DFT-r2SCAN run on ordered PbS0.5Se0.5 (P4/mmm), neutral S-site vacancy (V_S), 32-site supercell finished: average outward displacement of the defect's nearest neighbors = -0.106 Å, maximum atomic displacement in the host lattice = 0.379 Å
DFT-PBEsol run on CsCl-type ruthenium monosilicide (Pm-3m), Sb-for-Ru substitution (Sb_Ru), 1 out of 16 finished: density of states within about 0.4 eV of the Fermi energy = 0.301 states/eV per atom
DFT-PBEsol run on MgZn2O3 (P-3m1) finished: mean atomic volume = 9.6 Å^3/atom
DFT-PBEsol run on Sn3Sb2Se6 (P-31m), (10-11) surface, 9.3 Å film finished: surface energy γ = 0.24 J m-2